DFT results

Q: What does GGA-PBEsol give for Pt4Pd3Au5 (space group Cm) (remark: doubtful)?
A: The formation energy referenced to the P-3m1 phases of PtPd2 and PtAu2 is -24.59 meV/atom.

Q: What does r²SCAN give for Pt4Pd5Au3 (space group Cm) (remark: doubtful)?
A: The formation energy referenced to the P-3m1 phases of PtPd2 and PtAu2 is -28.03 meV/atom.